Simulation summary

Formula & Symmetry & System & Method & Remark & Result \\
\hline
IrOs$_4$Re$_2$ & P6$_3$/mmc & - & Meep, on r2SCAN & - & wire-grid extinction ratio (ER) at λ = 365 nm 44.9 dB; optical transmission through the wire-grid polarizer (WGP) at 365 nm 64 % \\
SnAlIn$_3$LiSb$_3$ & Cm & - & Meep, on r2SCAN with the gap of HSE06 & - & wire-grid extinction ratio (ER) at λ = 365 nm 52.5 dB; optical transmission through the wire-grid polarizer (WGP) at 365 nm 59 % \\
Al$_{2}$BiSb$_{2}$ & P3m1 & gap: HSE06, wavelength: 365, period: 100, width: 30, height: 150 & Meep, on r2SCAN & - & wire-grid extinction ratio (ER) at λ = 365 nm 57.9 dB; optical transmission through the wire-grid polarizer (WGP) at 365 nm 57 % \\
Pd$_3$NiO$_6$ & Pmc2$_1$ & - & Meep, on r2SCAN+U & - & wire-grid extinction ratio (ER) at λ = 365 nm 22.5 dB; optical transmission through the wire-grid polarizer (WGP) at 365 nm 66 % \\
Mo$_3$Ag$_2$Te$_6$ & P$\bar{3}$1m & - & Meep, on r2SCAN+rVV10 & - & wire-grid extinction ratio (ER) at λ = 365 nm 41.2 dB; optical transmission through the wire-grid polarizer (WGP) at 365 nm 61 % \\
rutile manganese dioxide & - & - & Meep, on r2SCAN+U with the gap of HSE06 & - & wire-grid extinction ratio (ER) at λ = 365 nm 9.5 dB; optical transmission through the wire-grid polarizer (WGP) at 365 nm 82 % \\
Os$_2$Mo$_2$N & P6$_3$/mmc & - & Meep, on r2SCAN & - & wire-grid extinction ratio (ER) at λ = 365 nm 46.6 dB; optical transmission through the wire-grid polarizer (WGP) at 365 nm 60 % \\
CuAg$_2$O$_4$ & P$\bar{1}$ & - & Meep, on r2SCAN+U with the gap of HSE06 & - & wire-grid extinction ratio (ER) at λ = 365 nm 19.6 dB; optical transmission through the wire-grid polarizer (WGP) at 365 nm 69 % \\
WReO4 & P21212 & - & Meep, on r2SCAN+U with the gap of HSE06 & - & wire-grid extinction ratio (ER) at λ = 365 nm 24.0 dB; optical transmission through the wire-grid polarizer (WGP) at 365 nm 67 % \\
Au$_6$Ni & R$\bar{3}$m & - & Meep, on r2SCAN & - & wire-grid extinction ratio (ER) at λ = 365 nm 17.0 dB; optical transmission through the wire-grid polarizer (WGP) at 365 nm 61 % \\
tetragonal tungsten disilicide & I4/mmm & - & Meep, on r2SCAN & - & wire-grid extinction ratio (ER) at λ = 365 nm 51.2 dB; optical transmission through the wire-grid polarizer (WGP) at 365 nm 53 % \\
half-Heusler IrTaGe & - & gap: HSE06, wavelength: 365, period: 100, width: 30, height: 150 & an index that was given by hand & with an index that was given by hand & wire-grid extinction ratio (ER) at λ = 365 nm 47.1 dB; optical transmission through the wire-grid polarizer (WGP) at 365 nm 60 %; Re(ñ) of the film at 365 nm 3.91; extinction coefficient k of the film at 365 nm 3.21 \\